Computed values

porous OSG (SiCOH) network of composition Si27C18O45H54 with three Si atoms for every two methyl groups, reaction Si-CH3 + NH3 → Si-NH2 + CH4 of one molecule with one Si-CH3 bond, scission of a representative 1.84 Å bond, with 3 O and 1 C around the attacked silicon and 3 H and 1 Si around the leaving carbon, whose other bonds lie 111°, 111° and 112° from it | rev-vdW-DF2 on r2SCAN+rVV10 geometries (remark: not checked against measurements; the glass is a bond-switching model) | energy of the molecular precursor state relative to the gas-phase molecule plus the empty glass -0.25 eV
amorphous Si2N2O, reaction Si-O + H2 → Si-H + H-O of one molecule with one Si-O bond, at one 1.65 Å bond picked as typical, with the attacked Si bonded to 1 O and 3 N, and the leaving O to 2 Si at an angle of 115° to the bond | r2SCAN+rVV10 (remark: not checked against measurements; a learned potential made the glass) | energy of the molecular precursor state relative to the gas-phase molecule plus the empty glass 0.50 eV
a-SiCN:H with 39 at.% H (modeled as Si36N22C28H54), reaction Si-H + H2O → Si-OH + H2 of one molecule with one Si-H bond, one typical bond, r(Si–H) = 1.49 Å, CN(attacked Si) = 1 H + 1 N + 2 C, CN(leaving H) = 1 Si | rev-vdW-DF2 on r2SCAN+rVV10 geometries (remark: not checked against measurements; the glass is a bond-switching model) | energy of the molecular precursor state relative to the gas-phase molecule plus the empty glass -0.59 eV
amorphous TiO2, reaction Ti-O + NH3 → Ti-NH2 + H-O of one molecule with one Ti-O bond, at one 1.79 Å bond picked for a low product, with the attacked Ti bonded to 5 O, and the leaving O to 2 Ti at an angle of 138° to the bond | r2SCAN on r2SCAN+rVV10 geometries (remark: not checked against measurements; a learned potential made the glass; other bonds change too; the search is unsure in glasses with a metal) | energy of the molecular precursor state relative to the gas-phase molecule plus the empty glass -0.43 eV
amorphous SiO2 with one OH group per six Si atoms (Si36O75H6 model), reaction Si-O + HF → Si-F + H-O of one molecule with one Si-O bond, for one 1.61 Å Si–O bond chosen for its low-energy transition state, attacked Si coordinated by 4 O, leaving O by 2 Si, Si–O–Si angle 130° | PBE0-D3(BJ) on r2SCAN+rVV10 geometries (remark: not checked against measurements; the glass is a bond-switching model) | energy of the molecular precursor state relative to the gas-phase molecule plus the empty glass -0.43 eV
amorphous Al2SiO5, reaction Al-O + HF → Al-F + H-O of one molecule with one Al-O bond, at one 1.75 Å bond picked as typical, with the attacked Al bonded to 4 O, and the leaving O to 3 Al at angles of 93° and 146° to the bond | r2SCAN+rVV10 (remark: not checked against measurements; a learned potential made the glass; the search is unsure in glasses with a metal) | energy of the molecular precursor state relative to the gas-phase molecule plus the empty glass -0.67 eV
SiOₓ glass (x = 1.75, simulated as Si40O70), reaction Si-Si + HF → Si-F + H-Si of one molecule with one Si-Si bond, one site selected for a low-lying transition state, d(Si–Si) = 2.37 Å, attacked Si with 3 O and 1 Si neighbors, leaving Si with 3 O and 1 Si, ∠ at the latter = 107°, 110° and 112° from this bond | PBE0-D3(BJ) on r2SCAN+rVV10 geometries (remark: not checked against measurements; the glass is a bond-switching model) | energy of the molecular precursor state relative to the gas-phase molecule plus the empty glass -0.38 eV
amorphous SiOCN (hydrogen content 11 at.%, cell composition Si40O40N18C10H14), reaction Si-C + HF → Si-F + H-C of one molecule with one Si-C bond, at one 1.98 Å bond picked for a low transition state, with the attacked Si bonded to 2 O, 1 N and 1 C, and the leaving C to 2 H and 2 Si at angles of 97°, 109° and 140° to the bond | r2SCAN on r2SCAN+rVV10 geometries (remark: not checked against measurements; the glass is a bond-switching model) | energy of the molecular precursor state relative to the gas-phase molecule plus the empty glass -0.46 eV
amorphous phase of Na2Si2O5, reaction Si-O + H2O → Si-OH + H-O of one molecule with one Si-O bond, one typical site, d(Si–O) = 1.56 Å, ∠Si–O–X = 112°, 113° and 144° to this bond, attacked Si coordination 4 O, leaving O coordination 1 Si + 3 Na | rev-vdW-DF2 on r2SCAN+rVV10 geometries (remark: not checked against measurements; a learned potential made the glass; other bonds change too; the search is unsure in glasses with a metal; includes a lasting rearrangement of the glass) | energy of the molecular precursor state relative to the gas-phase molecule plus the empty glass -0.39 eV
amorphous phase of SrTiO3, reaction Ti-O + H2O → Ti-OH + H-O of one molecule with one Ti-O bond, one typical site, d(Ti–O) = 1.87 Å, ∠Ti–O–X = 89°, 91° and 136° to this bond, attacked Ti coordination 4 O, leaving O coordination 2 Ti + 2 Sr | PBE0-D3(BJ) on r2SCAN+rVV10 geometries (remark: not checked against measurements; a learned potential made the glass; other bonds change too; the search is unsure in glasses with a metal) | energy of the molecular precursor state relative to the gas-phase molecule plus the empty glass 0.09 eV
borosilicate glass with an atomic ratio B:Si = 4:15 (modeled as Si30B8O72), reaction B-O + H2O → B-OH + H-O of one molecule with one B-O bond, for one 1.36 Å B–O bond chosen for a low-energy transition state, attacked B bonded to 3 O, leaving O bonded to 1 B and 1 Si with a bond angle of 141° | PBE0-D3(BJ) on r2SCAN+rVV10 geometries (remark: not checked against measurements; the glass is a bond-switching model) | energy of the molecular precursor state relative to the gas-phase molecule plus the empty glass -0.49 eV
SiOₓ glass (x = 1.5, simulated as Si44O66), reaction Si-Si + NH3 → Si-NH2 + H-Si of one molecule with one Si-Si bond, one site selected for a low-lying transition state, d(Si–Si) = 2.42 Å, attacked Si with 2 O and 2 Si neighbors, leaving Si with 2 O and 2 Si, ∠ at the latter = 101°, 105° and 125° from this bond | r2SCAN+rVV10 (remark: not checked against measurements; the glass is a bond-switching model; other bonds change too) | energy of the molecular precursor state relative to the gas-phase molecule plus the empty glass -0.27 eV